C2V3Mo in P-3m1 / PBEsol / density of states within about 0.4 eV of the Fermi level 0.547 states/eV per atom / shear modulus (Hill average) 140.3 GPa / Young's modulus (Hill average) 354.0 GPa / elastic constant C11 491.3 GPa / elastic constant C12 119.3 GPa / elastic constant C13 132.3 GPa
Zr-V-Mo compound ZrV$_2$Mo$_3$ in P2/m, monoclinic / PBEsol / density of states within about 0.4 eV of the Fermi level 1.023 states/eV per atom / highest zone-centre vibration of the computed cell 279.6 cm⁻¹
Ti-Al-Mo-Ni compound Ti$_5$AlMo$_3$Ni$_3$ in Cmm2, orthorhombic / SG4 / density of states within about 0.4 eV of the Fermi level 0.889 states/eV per atom
V-Ni-Al-Ga compound V$_2$Ni$_4$Al$_3$Ga$_3$ in I4/mmm, tetragonal / SG4 / density of states within about 0.4 eV of the Fermi level 0.525 states/eV per atom / energy of mixing from VNi2Al3 and VNi2Ga3 in the P4/mmm structure -7.020 meV/atom